Simulation summary

Task: estimate the DFT-r2SCAN result for GdCo3B2 (P6/mmm).
Answer: largest atomic moment 7.06 μB and magnetisation 1.26 T
Measurements on it find a saturation moment per atom of 1.08 μB.